Q: What does r²SCAN give for cubic perovskite SrNbO3 [Pm-3m, No. 221]?
A: The ΔR between polarizations at 633 nm is 0 points, the imaginary part of the interband dielectric function averaged over 800–2500 nm is 0.2, the mean absorption cross section per unit volume of a small sphere in water at wavelengths from 700 to 1350 nm is 50.4 μm² per μm³ and the mean absorption cross section per unit volume of a small sphere in water at wavelengths from 400 to 700 nm is 15.4 μm² per μm³.

Task: estimate the r²SCAN result for the Mg3NiSi3(20-1) surface [C2/m, No. 12] (NM calculation).
Answer: specific surface energy 0.91 J/m2

Q: What does phonons alone in PBEsol, at 300 K give for 413 MAX phase AlTi4N3?
A: The electron mean free path λ (300 K) is 14.0 nm.

Q: What does a photodiode's simulation (drift-diffusion, with HSE06's gap and carriers and r2SCAN+rVV10's spectrum) give for SrYAgS3 [Cmcm, No. 63] (wavelength: 980, thickness: 1000, diameter: 20, bias: 1, gap: HSE06, bands: hse06)?
A: The QE at 980 nm is 0.00 % and the product of 3 dB bandwidth and QE is 0.00 GHz.

Q: What does DD-r2SCANH with spin-orbit coupling give for BaCaTi2O6 [I4mm, No. 107]?
A: The computed bandgap is 4.28 eV.

Q: What does HSE give for Zn5Te4S [Imm2, No. 44]?
A: The computed bandgap is 1.97 eV.

Q: What does r²SCAN give for ZnAl2GeN4 [I-42m, No. 121]?
A: The largest principal value of the r2SCAN BTE lattice thermal conductivity tensor at 300 K is 81.85 W/m·K.

Task: estimate the r2SCAN+rVV10 result for MgHg2ZnTe4 [I-4].
Answer: largest principal value of the r2SCAN BTE lattice thermal conductivity tensor at 300 K 0.85 W/m·K

Q: What does r2SCAN+rVV10 give for Sc5Se8 [C2/m, No. 12]?
A: The magnetization M is 0.00 Bohr magnetons per atom.

Task: estimate the r²SCAN result for LaAc4Pt4 [C2/m, No. 12] (remark: the magnetic order is undecided).
Answer: magnetization M 0.03 Bohr magnetons per atom

Task: estimate the Boltzmann equation in r2SCAN, with W's mass set to 28 result for Mg3WN4 [Pmn2_1, No. 31] (temperature: 300, mass of: W, mass: 28.0).
Answer: relative coherence contribution to the lattice thermal conductivity at 300 K (BTE, r2SCAN, one element's mass changed) 0.73 %, relative weight of four-phonon processes in the scattering of heat-conducting phonons at 300 K after changing the mass of one atomic species (r2SCAN Boltzmann transport) 2.8 %, phonon MFP at 50% κL accumulation at 300 K from the r2SCAN BTE with the atomic mass of one element modified 133.7 nm, a-axis lattice thermal conductivity κ_lat at 300 K with mass substitution on one element (r2SCAN, phonon BTE) 44.97 W/m·K, b-axis lattice thermal conductivity at 300 K (BTE, r2SCAN) with the atomic mass of one element changed 40.13 W/m·K and c-axis lattice thermal conductivity at 300 K from the Boltzmann transport equation in r2SCAN with the atomic mass of one element altered 47.64 W/m·K

Q: What does r²SCAN give for Mg2CdN2 [I4/mmm]?
A: The bulk modulus B0 is 112 GPa.

Task: estimate the r²SCAN result for NbMoS4 [Pm, No. 6].
Answer: ΔR between polarizations at 633 nm 13 points

Q: What does r2SCAN+D4 give for Ga4TeSe3 [P6_3mc, No. 186]?
A: The bulk modulus B0 is 29 GPa.

Task: estimate the r²SCAN result for GaMo4Te4Se4 [F-43m, No. 216].
Answer: computed bandgap 0.34 eV

Q: What does r²SCAN give for the Sc2GeTe4(0001) surface [R-3m, No. 166]?
A: The specific surface energy is 0.04 J/m2.